Computed values

compound; symmetry; system; functional; remark; result
SiO2 (amorphous, low density); -; reaction Si-O + H2 → Si-H + H-O of one molecule with one Si-O bond, single typical site: bond length 1.61 Å, Si under attack with 4 O neighbors, departing O with 2 Si neighbors and a bond angle of 125°; PBE0-D3(BJ) on r2SCAN+rVV10 geometries; the glass is a bond-switching model; "computed zone-centre energy gap of the cell prior to the molecule's arrival 8.24 eV; computed Γ-point band gap of the supercell in the pre-reaction complex 8.29 eV; computed E_g(Γ) of the product cell 8.19 eV"
In2O3 (amorphous); -; "O atom (neighbours In at 2.07 Å (which has 4 O), In at 2.14 Å (5 O), In at 2.19 Å (6 O), In at 2.25 Å (5 O); 2.76 Å from the defect) at interstitial H (charge -1; as H on metal; nearest metals In at 1.9 Å, In at 2.8 Å, In at 2.8 Å, In at 3.1 Å and In at 3.5 Å)"; LAK on r2SCAN geometries; "such values missed their lab check; a learned potential made the glass; usually not the lowest form at this charge"; "electric quadrupole coupling constant C_Q of the O-17 nucleus -2.52 MHz; EFG tensor asymmetry 0.72"
bimolecular gas-phase exchange Sc(CH3)2Cl + Al(CH3)3 → Sc(CH3)3 + Al(CH3)2Cl; -; -; collision-limit rate theory on PW6B95-D3(BJ)//ωB97X-D3(BJ); "not checked against measurements; no saddle was found, and the real rate may be far lower; the pair may be trapped as a complex"; "log10 rate constant (upper bound, cm3 molecule-1 s-1, 100 °C, high-P limit) -18.1; log10 rate constant (upper bound, cm3 molecule-1 s-1, 200 °C, high-P limit) -16.1; log10 rate constant (upper bound, cm3 molecule-1 s-1, 300 °C, high-P limit) -14.7; log10 rate constant (upper bound, cm3 molecule-1 s-1, 400 °C, high-P limit) -13.8"
Al (aluminum); Fm-3m; cleavage along a (111) plane decorated with N interstitials, N in the uncleaved crystal, N areal density 3.63 nm⁻², i.e. 1 per 4 primitive 2D cells, uncharged cell, interlayer spacing 2.30 Å at the cut; DFT-r2SCAN; estimated from the stress that remains; expansion perpendicular to the sheet 0.31 Å
amorphous indium-zinc oxide (5:1 In:Zn); -; O atom (bonded to 3 In at 2.07 to 2.14 Å), defect-free quenched configuration #7; LAK on r2SCAN geometries; "such values missed their lab check; a learned potential made the glass"; electric quadrupole coupling constant C_Q of the O-17 nucleus 3.45 MHz
transition state of the gas-phase reaction HfCpCl3 + cyclo[OSiH2OSiH2OSiH2] → Hf(OSiH2OSiH2OSiH2(cyclo[CHCHCHCHCH]))Cl3; -; "singlet path; second reactant: a molecular model of a siloxane ring of three Si; surface modeled: silica"; ωB97X-D3(BJ); another of the model's groups binds in the highest saddle, which may lie too low; "Hf–Si distance for the extra bond between the two reactants 2.93 Å; order of the additional hafnium-silicon bond between the two reacting species from Mayer analysis 0.21; Hf–H distance for the extra bond between the two reactants 2.22 Å; order of the additional hafnium-hydrogen bond between the two reacting species from Mayer analysis 0.22"
amorphous indium-zinc oxide (1:3 In:Zn); -; "Zn atom (bonded to 4 O; 3.42 Å from the defect) at an O vacancy holding two H (charge +2; as one H on metal and a hydroxyl; the missing O was bonded to 1 In and 3 Zn; nearest metals In at 1.9 Å, Zn at 2.2 Å, Zn at 2.2 Å, Zn at 2.3 Å and In at 3.3 Å)"; DFT-r2SCAN; "not checked against measurements; a learned potential made the glass; without the cell's charged background, about 0.2 eV higher per unit of positive charge; with the core hole its sign may differ"; "ΔE_B(Zn 1s, initial state) with respect to the pristine-film Zn average 0.03 eV; initial-state chemical shift of the Zn 1s XPS binding energy from the same atom's defect-free value 0.20 eV"
ZnSe (space group F-43m) doped with Li to 1.4×10²¹ cm⁻³ (6.25% substitution of Zn); -; neutral dopants on a regular lattice, r2SCAN cell of the dopant-free crystal, SOC off; DFT-r2SCAN; the same calculation in HSE06 missed its lab check; "upward shift of the absorption onset energy 0.555 eV; hole optical effective mass 0.764 mₑ; intraband plasma frequency 1.57 eV"
ordered Hf0.5Zr0.5O2; Pc; Sc–Y defect pair (Sc_Hf–Y_Zr), polar orthorhombic phase, Hf and Zr in alternate (001) planes, charge -1, spin 1/2, about C1 symmetry, nucleus: Hf with 7 O at 2.04 to 2.22 Å, 2.17 Å from the atom with the most spin; DD-PBE0 on HSE06 geometries; "this charge is never the stable one; the isotropic part lacks core polarization"; "Hf-177 isotropic HFCC -18.6 MHz; ¹⁷⁷Hf anisotropic hyperfine parameter b (A∥ = a + 2b) -0.63 MHz"
bare Ge(100) in the p(2×2) buckled-dimer reconstruction; -; N atom (bonded to 3 H, and to Ge of the surface) of intact adsorbed NH3, surface concentration Γ = 0.78 nm⁻²; HSE06 ΔSCF on r2SCAN+rVV10 geometries; not checked against measurements; shift in N 1s core ionisation energy relative to nitrogen attached to 3 H in NH3 gas 0.64 eV
GaN (P63mc) with Sn on 2.78% of the N sites (1.2×10²¹ cm⁻³); -; periodic array of neutral dopants, at the undoped r2SCAN lattice, no spin-orbit coupling; DFT-r2SCAN; not checked against measurements; "computed mean energy of the lowest minority-spin impurity band in the gap above the valence band edge 1.33 eV; computed lowest minority-spin in-gap impurity band, lower edge relative to the valence band maximum 1.27 eV; computed minority-spin lowest impurity band in the gap, top above the valence band maximum 1.35 eV; lowest in-gap impurity-band occupancy (minority spin) 100 %; Sn contribution to the lowest impurity band within the band gap, minority-spin channel 34 %; projection of the lowest minority-spin in-gap impurity band onto the atoms adjacent to Sn 23 %"
V_C near the nitrided SiO2/4H-SiC interface on the polar faces; -; 0.8 Å into the 4H-SiC from interface 2, the C face, (000-1), of 4H-SiC against nitrided SiO2, at a site bonded to 1 O + 3 Si; DFT-r2SCAN; "one site in one model; the defect moves or rebonds away from this site; the same calculation in HSE06 missed its lab check"; effective correlation energy U (negative for negative-U behavior), charge state +1 0.04 eV
monoclinic HfO2; P21/c; C on O's site next to Si on Hf's site, on the O site with 4 Hf neighbours at a mean 2.20 Å, net spin 0 μB at charge +2 and 1 μB at charge +1, in a metastable form at charge +2; HISS; "it has rearranged away from the named sites; one charge is never the lowest (negative U); such values missed their lab check"; emission FWHM at 0 K for electron capture in charge state +2 0.57 eV
4H-silicon carbide; -; Cl–Ti defect pair (Cl_C–Ti_Si), 4H polytype, charge 0, spin 1/2, on the quasi-cubic site of C and the quasi-cubic site of Si, about Cs symmetry, nucleus: C with 3 Si at 1.84 to 1.87 Å and 1 Ti at 1.96 Å, 1.96 Å from the atom with the most spin; DFT-HSE06; the ground state is unsure; "¹³C hyperfine tensor eigenvalue with the smallest absolute value -7.61 MHz; principal ¹³C hyperfine coupling constant of intermediate magnitude -9.30 MHz; ¹³C hyperfine tensor eigenvalue with the largest absolute value -10.4 MHz; core spin-polarisation contribution to the ¹³C Fermi contact term 2.92 MHz"
Si(001)-2×1 with adsorbed H on all spectator sites; -; band of the antisymmetric deformation of GeH3 bonded to Si (4 modes per cell) at the reacting site after the step Ge2H6(g) → GeH3* + GeH3* (at the two atoms of one dimer (bare Si and bare Si)), simulation cell of 2.4 nm²; r2SCAN+rVV10; "not checked against measurements; the product may have lower forms"; absolute IR intensity A per cell (E-field perpendicular to the surface) 3.3 km/mol
reaction Hf(MeCp)2(NH3)* → Hf(MeCp)2(NH2)* + H* on Hf/N-terminated HfN(100); -; -; rev-vdW-DF2; this method puts whole depositions too far uphill; surface reaction energy ΔE, each adsorbate in its own cell -1.99 eV
HfSiO4; I41/amd; interstitial Au; DFT-HSE06; "a further charge may be stable; a lower state may be missing; the carriers may be the host's own; this method missed its lab check"; "max. stable charge state q 3 e; q_min (lowest stable charge state) -1 e"
substitutional hafnium (Hf_Ga) near the interface in an amorphous HfO2-on-InGa3Zn2O8 stack, both layers amorphous; -; distance to interface 1 = 2.8 Å, in a-InGa3Zn2O8, O coordination number 4; DFT-HSE06; "one site in one model; shallow levels aren't counted; includes a wider rearrangement of the stack"; stable charge state across the a-InGa3Zn2O8 band gap 1 e
amorphous indium-zinc oxide (2:1 In:Zn); -; "O atom (neighbours Zn at 2.03 Å (which has 4 O), In at 2.14 Å (5 O), In at 2.25 Å (6 O), In at 2.29 Å (6 O); 2.67 Å from the defect) at an O vacancy (charge 0; the missing O was bonded to 3 In and 1 Zn; nearest metals In at 1.7 Å, In at 2.2 Å, Zn at 2.3 Å, In at 2.7 Å and Zn at 3.4 Å), spectral broadening 1 eV, measured ZnO peak used as the energy calibration standard"; r2SCAN with a full core hole; "not checked against measurements; a learned potential made the glass; it may ionize in a larger cell"; "σ_peak (O K-edge absorption, 1st of 2 peaks) 1.01 Mb; cross section at the 2nd of 2 maxima in the O K-edge NEXAFS 0.72 Mb"
cubic gallium antimonide; -; O-for-Sb substitution (O_Sb), charge +1, atom: Sb with 4 Ga at 2.60 to 2.68 Å, 5.0 Å from the defect; PBEsol ΔSCF on r2SCAN geometries; "such values missed their lab check, which had only other elements; one k-point can split like atoms by about 0.3 eV"; Sb 3d core-level shift relative to the perfect crystal 0.24 eV
wurtzite aluminum nitride; -; Ca–Hf defect pair (Ca_Al–Hf_Al), charge state -1, total spin 1/2, approximate point group C1; PBEsol on HSE06 geometries; -; "total spin population on the Al atoms 0.34 electrons; total spin population on the Ca atoms 0.05 electrons; total spin population on the Hf atoms 0.26 electrons; total spin population on the N atoms 0.35 electrons"
inward diffusion of F at the Si-terminated PtSi(011) surface; -; axes b < a < c, the most weakly bound atom of an adsorbed layer of 10.1 F atoms/nm² (8 per cell), with the others left on the surface, from its most stable site on the surface to that up to 2.37 Å deep; r2SCAN+rVV10 on rescaled rev-vdW-DF2 geometries; "not checked against measurements; the layer reconstructs the surface, and other reconstructions may be lower; metastable, as a structure with a displaced host atom lies lower; the saddle leads to a state with a displaced host atom; the saddle leads to a state with another adatom moved"; overall activation barrier E_a (not ZPE-corrected) 3.28 eV
reaction MoO2(acac)2* → MoO2(CH3C(O)CC(CH3)O)(acac)* + H* on Mo(110) precovered with 3.4 C2H5 per nm²; -; 1.75 nm² cell, acac: acetylacetonate; rev-vdW-DF2; -; "r(C···H) of the scissile bond in the transition structure 1.56 Å; abs(ν_imag) at the TS, rigid slab 1115 1/cm; transition-state net Bader charge of the adsorbate -3.13 e; zero-point energy correction to the forward activation energy -0.17 eV"
all-amorphous HfO2-on-In3GaZn2O8 stack; -; "O atom (bonded to 1 H at 0.97 Å, 2 Hf at 2.16 to 2.27 Å and 1 Zn at 2.19 Å; bonded to the added H; 1.0 Å into the amorphous HfO2 from the interface) at an O vacancy with added 2 H (charge +4; 0.7 Å into the amorphous HfO2 from the interface) in a stack"; PBEsol ΔSCF on HSE06 geometries; "atoms' shifts narrowly missed their lab check; one small model of the interface; includes a wider rearrangement of the stack; the passivant doesn't stay bonded at the defect"; "XPS binding-energy shift of O 1s from the same atom's defect-free value 2.61 eV; initial-state contribution to the O 1s core-level shift relative to the same atom without the defect 1.86 eV; screening part of the defect-induced O 1s core-level shift (same atom, with vs. without the defect) 0.75 eV"